Computed values

HfO2 (space group Pca21), Sc on Hf's site next to Si on Hf's site, charge -2, spin 1/2, about C1 symmetry, nucleus: O with 1 Si at 1.70 Å and 2 Hf at 2.09 to 2.24 Å, 1.7 Å from the atom with the most spin by PBEsol on HSE06 geometries (remark: the electron may be partly the host's own; the sign means little, as η is near 1) -> ¹⁷O nuclear quadrupole coupling e²Qq/h -3.33 MHz